Calculated properties

At the PBE0 level, CsI$_{2}$ (C2/m, No. 12) shows a calculated band gap of 3.3 eV.
At the HSE06 level, antifluorite dimagnesium silicide (biaxially strained by -2% in the (111) plane) shows a calculated band gap of 0.4 eV. Experiment gives unstrained Mg2Si (antifluorite, Fm-3m) a band gap of 0.77 eV (0 K).
According to optB88-vdW, Ba$_{2}$CuAl$_{2}$ (R-3m, No. 166) has a calculated band gap of 0.0 eV.
At the r2SCAN level, Ba$_{2}$CaO$_{3}$ (Immm, No. 71) shows a calculated band gap of 2.5 eV.
According to r2SCAN+rVV10, TiSn2Se6 (C2/m) (-2% biaxial strain in the (001) plane) has a calculated band gap of 0.0 eV.
At the HSE06 level, In5Al3As8 (R3m) shows a calculated band gap of 0.9 eV.
According to HSE06, SrHg$_{3}$Ga (I4mm, No. 107) (+1.5% strain along the [100] axis, no transverse cell relaxation) has a calculated band gap of 0.0 eV.
According to HSE06, RuCo$_{2}$Ga$_{3}$ (P4/mmm, No. 123) has a calculated band gap of 0.0 eV.